crystal & symmetry & method & result \\
\hline
Y$_3$InO & P1 & r²SCAN+rVV10 & average Bader volume per Y atom 22.3 Å³; average Bader volume per In atom 42.8 Å³; average Bader volume per O atom 14.3 Å³ \\
Ca$_2$CuZn & Amm2 & r²SCAN & absorptive part of the interband relative permittivity at 3 eV 3.5; absorptive part of the interband relative permittivity at 5 eV 2.9 \\
Ta$_4$InC$_2$As & P-6m2 & r²SCAN & stiffness coefficient c$_{11}$ 314 GPa; stiffness coefficient c$_{12}$ 85.3 GPa; stiffness coefficient c$_{13}$ 174 GPa; stiffness coefficient c$_{33}$ 313 GPa; stiffness coefficient c$_{44}$ 143 GPa \\
CoGaCrO$_4$ & P4$_1$22 & r²SCAN+U & maximum spin moment within an atomic sphere 2.60 μ_B; avg. spin splitting (VBM − 1 eV to VBM) 0.053 eV; average spin splitting within 1 eV above the conduction band minimum 0.049 eV; energy of the lowest competing magnetic order relative to the lowest altermagnetic order 3.3 meV per magnetic atom \\
K$_2$TcO$_4$ & C2/m & r²SCAN & magnetic moment per atom 0.00 μB/atom \\
K$_2$NaTcO$_4$ & I-4 & r²SCAN & absolute value of eQV_zz/h at the technetium nucleus 12.1 MHz; highest nuclear quadrupole resonance frequency of technetium 2.02 MHz; principal component of the electric field gradient at the oxygen site 6.32 ×10²¹ V/m²; EFG asymmetry (O) 0.59; absolute value of eQV_zz/h at the oxygen nucleus 3.91 MHz; highest nuclear quadrupole resonance frequency of oxygen 1.11 MHz \\
Rb$_2$Pt$_3$NpS$_6$ & Fmmm & r²SCAN+rVV10 & m*$_h$,∥c 3.0 m₀; hole effective mass along a 3.4 m₀; hole effective mass along the b axis 32 m₀ \\
Eu$_5$Si$_3$H & I422 & r²SCAN & per-atom electron population of the occupied H(1s) states 1.1; E$_F$-referenced center of mass of the occupied H 1s partial DOS -4.18 eV \\
Hf$_4$CN$_2$ & C2/m & r²SCAN & closest Hf–N contact distance 2.22 angstrom; closest Hf–C contact distance 2.27 angstrom \\
CoSc7Br12 & R-3 & r²SCAN+SOC & valence-band spin splitting 0.00 meV; linear-in-k valence-band spin-splitting parameter 0.00 eV Å; spin-orbit-induced spin splitting in the conduction band 0.00 meV; spin-splitting strength α in the conduction band 0.00 eV Å \\
RbKPb$_2$F$_6$ & Amm2 & r²SCAN & closest Pb–F contact distance 2.24 angstrom; closest K–F contact distance 2.62 angstrom; closest Rb–F contact distance 2.82 angstrom \\
RbSbSeO$_6$ & P312 & r²SCAN & per-atom electron population of the occupied Se(4p) states 1.5; occupied Se 4p band center relative to the valence band maximum -5.68 eV; per-atom electron population of the occupied O(2p) states 4.9; occupied O 2p band center relative to the valence band maximum -1.99 eV \\
Fe3RhIr & Cmcm & r²SCAN & ΔH$_f$ -0.18 eV atom⁻¹ \\
K$_3$NpO$_4$(OH)$_2$·2H$_2$O & P2$_1$/c & r²SCAN & stiffness coefficient c$_{44}$ 13.9 GPa; stiffness coefficient c$_{55}$ 18.1 GPa; stiffness coefficient c$_{66}$ 13.8 GPa; stiffness coefficient c$_{15}$ -1.5 GPa; stiffness coefficient c$_{25}$ 3.2 GPa; stiffness coefficient c$_{35}$ -1.8 GPa \\
Rb$_2$PoS$_3$ & P2$_1$/c & r²SCAN+rVV10 & per-atom electron population of the occupied Rb(4p) states 6.0; occupied Rb 4p band center relative to the valence band maximum -9.61 eV; per-atom electron population of the occupied Po(6p) states 3.0; per-atom electron population of the occupied S(3p) states 4.9; occupied S 3p band center relative to the valence band maximum -1.04 eV \\
Na$_2$AgSb & Cmcm & r²SCAN+rVV10 & mean atoms-in-molecules (AIM) charge on Na 0.81 e; mean atoms-in-molecules (AIM) charge on Ag -0.37 e; mean atoms-in-molecules (AIM) charge on Sb -1.26 e \\
Y$_3$Pd$_{12}$Al & P4/mmm & r²SCAN & absorptive part of the interband relative permittivity at 0.5 eV 69; absorptive part of the interband relative permittivity at 0.75 eV 26; absorptive part of the interband relative permittivity at 1 eV 16; absorptive part of the interband relative permittivity at 1.25 eV 11; absorptive part of the interband relative permittivity at 1.5 eV 12; absorptive part of the interband relative permittivity at 2 eV 21 \\
BaZr$_4$Se$_8$ & R-3m & r²SCAN+rVV10 & closest Zr–Se contact distance 2.68 angstrom; closest Ba–Se contact distance 3.19 angstrom \\
Mn(BF$_4$)$_2$ (manganese(II) tetrafluoroborate) & Pnma & r²SCAN+U & electron effective mass along [010] 18 m₀ \\
Sr$_2$Pt$_3$InSi$_4$ & P-4m2 & r²SCAN & spectral extent of optical hyperbolicity 0.00 eV; absorptive part ε$_2$ of the interband dielectric function averaged from 800 to 2500 nm 26 \\
K$_4$TlCl$_5$ & Immm & HSE06 & calculated VBM–CBM gap 4.81 eV \\
RbAgTcF$_6$ & P-31c & r²SCAN & m*$_{DOS}$ (electrons) 9.2 m₀; effective density of states in the conduction band at room temperature 7e+20 per cm³; gap to the next-higher conduction band in the same spin channel 0.00 eV; opposite-spin CB edge relative to the overall CB minimum 0.40 eV; hole mass 21 m₀; density of states effective mass of holes 14 m₀ \\
Rb$_4$PuO$_5$ & I4 & HSE06 & calculated direct band gap 3.07 eV \\
Y2CrTiO6 & P21/c & r²SCAN+U & atomic volume 11.3 A^3/atom \\